DFT results

DFT-HSE06 run on BeCdGe2As4 (No. 82) finished: V/N = 22.4 Å^3/atom
DFT-r2SCAN run on U4Hf5P10 (No. 12) finished: V/N = 20.8 Å^3/atom
r2SCAN+rVV10 run on Na3SbO (No. 36) finished: V/N = 23.5 Å^3/atom
r2SCAN+rVV10 run on CdHSF (No. 31) finished: V/N = 18.2 Å^3/atom
DFT-r2SCAN run on Pt5AlSi (No. 123) finished: V/N = 15.1 Å^3/atom
DFT-r2SCAN run on ZnMo2O7 (No. 14) finished: V/N = 15.7 Å^3/atom
r2SCAN+rVV10 run on BiAlO3 (R-3) finished: V/N = 14.1 Å^3/atom
DFT-r2SCAN run on Co2Ni3Pt9 (No. 10) finished: V/N = 14.0 Å^3/atom